Simulation summary

Crystal, Space group, Theory, Result
gamma-H4NI, -, rVV10, cell volume per atom 13.5 Å3/atom
Zn4SnPbTe8, Amm2, r²SCAN, average distance between Sn and its 4 nearest neighbours 2.791 Å